detailed balance with unit sticking on r²SCAN+rVV10//rev-vdW-DF2 run on CH3NH2 adsorbed on Al/Co-terminated CoAl(110) (remark: the same calculation in rev-vdW-DF2 missed its lab check on binding energies; the slab's lower magnetic state isn't used) finished: log10 of the desorption rate constant in s⁻¹ (200 °C) = 4.0, log10 of the desorption rate constant in s⁻¹ (300 °C) = 6.2, log10 of the desorption rate constant in s⁻¹ (400 °C) = 7.7
LAK on r²SCAN geometries run on amorphous InGaZnO4 of low density (5.24 g/cm³), O atom (bonded to 1 In, 1 Ga and 1 Zn; to 1 In, 1 Ga and 2 Zn without the defect; 3.31 Å from the defect) at interstitial H (charge +1; as a hydroxyl; nearest metals In at 2.4 Å, In at 2.6 Å, Ga at 2.9 Å, Ga at 3.0 Å and Zn at 3.2 Å) (remark: such values missed their lab check; a learned potential made the glass) finished: quadrupole coupling C_Q of ¹⁷O = 3.46 MHz
harmonic transition-state theory on r²SCAN+rVV10//rev-vdW-DF2 run on reaction Ir(CH₂CHCH₂)* + H* → Ir* + CH₃CHCH₂* on Ir(211) (remark: the same calculation in rev-vdW-DF2 missed its lab check on barriers; only an estimate, as no saddle converged) finished: log10 of the forward rate constant in s⁻¹ (200 °C, per site at unit coverages) = 1.5, log10 of the forward rate constant in s⁻¹ (300 °C, per site at unit coverages) = 3.5, log10 of the forward rate constant in s⁻¹ (400 °C, per site at unit coverages) = 4.9, log10 of the backward rate constant in s⁻¹ (300 °C, per site at unit coverages) = 10.3
r²SCAN run on diffusive transport of Ni in a bulk bcc W matrix (remark: this method missed its lab check) finished: activation energy including any defect formation = 5.07 eV